Al2GaIn2N6Sc [Cm, monoclinic] | PET-OMat-S (machine-learned potential) | transverse elastic wave velocity in the polycrystal 3.703 km s⁻¹ | θ_D from elastic constants 521.4 K
As5Fe3NiSb3 [Pm, monoclinic] | AM05 | electronic DOS in a window of about ±0.4 eV centered on the Fermi energy 0.486 states/eV per atom | near-E_F spin polarization 0.62 % | highest spin moment of any atom 0.551 μB